We ran G0W0 from r²SCAN on AsHfRbSe (space group #11) (start: r²SCAN, carriers: electrons) and found that its electron effective mass m* from single-shot GW along the axis of smallest mass is 0.41 m_0, its largest principal electron effective mass (G₀W₀) is 1.07 m_0, its assured DOS mass m_d* for electrons from G₀W₀ is 1.21 m_0, its electron complexity factor (G0W0) is 3 and its assured N_v*K* for electrons from one-shot GW is 3.